DFT results

Task: estimate the r²SCAN+U result for tetragonal Fe1 Ge1 O6 Sb1 in P4_2nm (remark: without LO-TO splitting).
Answer: top optical phonon 797 cm-1

Q: What does r2SCAN meta-GGA give for rhombohedral B2 O6 Sr1 Ti1 in R-3 (remark: without LO-TO splitting)?
A: The top optical phonon is 1230 cm-1.

Task: estimate the r²SCAN+U result for cubic Ca1 Fe1 Nb1 O6 Sr1 in F-43m (remark: has imaginary modes; without LO-TO splitting).
Answer: top optical phonon 868 cm-1

Task: estimate the r²SCAN+U result for AgCoF4 in Cmmm (remark: has imaginary modes; without LO-TO splitting).
Answer: top optical phonon 560 cm-1

Q: What does r²SCAN+rVV10 give for triclinic As1 O2 in P-1 (remark: without LO-TO splitting)?
A: The top optical phonon is 857 cm-1.

Task: estimate the r²SCAN+rVV10 result for cubic Ba4 P4 Ti1 in P-43n (remark: without LO-TO splitting).
Answer: top optical phonon 388 cm-1

Task: estimate the r2SCAN meta-GGA result for RbNa2AuO2 in Pnnm (remark: without LO-TO splitting).
Answer: top optical phonon 610 cm-1

Q: What does r²SCAN+rVV10 give for monoclinic Mg(NO3)2·2H2O in P2_1/c (remark: without LO-TO splitting)?
A: The top optical phonon is 3682 cm-1.

Q: What does r2SCAN meta-GGA give for AgHf2(PO4)3 in R-3c (remark: without LO-TO splitting)?
A: The top optical phonon is 1219 cm-1.

Task: estimate the r2SCAN meta-GGA result for orthorhombic F8 Li1 Na1 Yb2 in Cmcm (remark: without LO-TO splitting).
Answer: top optical phonon 580 cm-1

Task: estimate the r2SCAN meta-GGA result for two-layer pseudowollastonite (CaSiO3) in C2/c (remark: without LO-TO splitting).
Answer: top optical phonon 1172 cm-1

Task: estimate the r²SCAN+U result for Mn(SO2)2(AsF6)2 in Fdd2 (remark: without LO-TO splitting).
Answer: top optical phonon 1346 cm-1